Simulation summary

According to DFT-r2SCAN, Ti5AlPb2 in #140 has a ΔHf of -0.2 eV atom⁻¹.
At the DFT-r2SCAN level, SrNi3B in Imma shows a resistivity–mean free path product along the worst axis of 23.6 ×10⁻¹⁶ Ω m².
At the DFT-r2SCAN level, K5TlF8 in #82 shows a cell volume per atom of 16 Å^3/atom.
According to r2SCAN+rVV10, WMoTeS3 in P3m1 has an electron occupation of the 5d subshell per tungsten atom of 4.9, a DOS-weighted average of E − EF over occupied W 5d states of -4.63 eV, an electron occupation of the 4d subshell per molybdenum atom of 5.3, a DOS-weighted average of E − EF over occupied Mo 4d states of -3.52 eV, an electron occupation of the 5s subshell per tellurium atom of 1.8 and a DOS-weighted average of E − EF over occupied Te 5s states of -11.74 eV.
According to DFT-r2SCAN, Sc2Ir6C in #225 has an electron occupation of the 3d subshell per scandium atom of 1.9, a DOS-weighted average of E − EF over occupied Sc 3d states of -2.89 eV, an electron occupation of the 5d subshell per iridium atom of 7.8, a DOS-weighted average of E − EF over occupied Ir 5d states of -3.29 eV, an electron occupation of the 2p subshell per carbon atom of 3.3 and a DOS-weighted average of E − EF over occupied C 2p states of -7.01 eV.
At the DFT-r2SCAN level, Ca3Pd4Al7 in C2/m shows an electron occupation of the 4d subshell per palladium atom of 9.4, a DOS-weighted average of E − EF over occupied Pd 4d states of -3.70 eV, an electron occupation of the 3p subshell per aluminum atom of 2.4 and a DOS-weighted average of E − EF over occupied Al 3p states of -2.96 eV.
At the r2SCAN+rVV10 level, Ba2YS3 in C2/m shows a modulus of rigidity of 35.7 GPa, a Young's modulus (Y) of 89.6 GPa, a Poisson's ratio ν of 0.26, a crystallographic density Dx of 4.59 g/cc, a K of 61.2 GPa and a universal elastic anisotropy index of 1.2.
At the DFT-r2SCAN level, Mg5Au6Sn in #65 shows a ΔHf of -0.5 eV atom⁻¹.